Simulation summary

formula  symmetry  method  result
HgS  Pmmn  r2SCAN+rVV10  average net Bader charge per Hg atom 0.55 e; average net Bader charge per S atom -0.55 e
AgGa₂VO₆  C2/c  DFT (r2SCAN)  effective mass of electrons 2.90 mₑ
Na₂NpPuS₄  P2/m  DFT (r2SCAN)  magnetic moment 1.1 μB per atom
BaAg₄In₂  I4/mcm  DFT (r2SCAN)  reflectance at a wavelength of 450 nm 58 %; reflectance at a wavelength of 550 nm 57 %; reflectance at a wavelength of 633 nm 51 %; reflectance at a wavelength of 650 nm 51 %
Pr2Pt2In  P4/mbm  DFT (r2SCAN)  density of states at the Fermi energy 0.61 per eV per atom
TiWB₄  Immm  DFT (r2SCAN)  density of states at the Fermi level with spin-orbit coupling 0.30 per eV per atom; E_coh with spin-orbit coupling 6.81 eV per atom
Ti₆RhAs₂  P6̄2m  DFT (r2SCAN)  elastic stiffness C11 258 GPa; elastic stiffness C12 110 GPa; elastic stiffness C13 102 GPa; elastic stiffness C33 211 GPa; elastic stiffness C44 92.7 GPa
Ag₂MnGeTe₄  I4̄2m  r2SCAN+rVV10  elastic shear modulus 13.1 GPa; Young modulus 35.9 GPa; negative ratio of transverse to axial strain 0.37; ρ 5.76 g/cm3; hydrostatic bulk modulus 46.1 GPa; universal anisotropy factor A_U 0.83
ScZnAl  Imma  DFT (r2SCAN)  PDOS(E_F) of scandium 3d orbitals per eV per atom of Sc 1.45; PDOS(E_F) of zinc 3d orbitals per eV per atom of Zn 0.020; PDOS(E_F) of aluminum 3p orbitals per eV per atom of Al 0.32
Co(CH₄N₂S)₂(SCN)₂  P1̄  hybrid DFT (HSE06)  theoretical bandgap energy 3.4 eV
Sc₃S₂  R3̄m  DFT (r2SCAN)  bulk resistivity times mean free path along the axis where the product is largest 28.6 ×10⁻¹⁶ Ω m²; transport spin polarisation 30 %
PrCo₂B₂C  I4/mmm  DFT (r2SCAN)  σ_abs/V for a small spherical nanoparticle in water at λ = 400–700 nm 17 μm²/μm³; σ_abs/V for a small spherical nanoparticle in water at λ = 700–1350 nm 4.5 μm²/μm³